{"compound": "rhombohedral Ga1 In3 P3 Sb1", "space_group": "No. 160", "system": "+1.5% uniaxial strain along [1-100]", "method": "r2SCAN meta-GGA", "cell volume per atom [A^3/atom]": 26.7}